rev-vdW-DF2 predicts that the reaction TiCpCl* → Ti(Cp)* + Cl* on Al-terminated Al3Ti(110) has a breaking Ti-Cl bond distance at the TS of 3.29 Å, a transition-state imaginary-mode wavenumber with immobile slab atoms, sign dropped of 87 cm-1, a net QTAIM charge on the adsorbate in the transition state of -0.35 e and an E_ZPE(TS) − E_ZPE(IS) of -0.02 eV.

rev-vdW-DF2 predicts that the reaction Ti(CH3)Cl3* + SiH3* → Ti(CH3)Cl2* + SiH3Cl* on Si-terminated C54-TiSi2(111) has a breaking Ti-Cl bond distance at the TS of 3.04 Å, a d_TS(Cl-Si), forming bond of 2.25 Å, a transition-state imaginary-mode wavenumber with immobile slab atoms, sign dropped of 70 cm-1, a net QTAIM charge on the adsorbate in the transition state of -0.67 e and an E_ZPE(TS) − E_ZPE(IS) of -0.07 eV.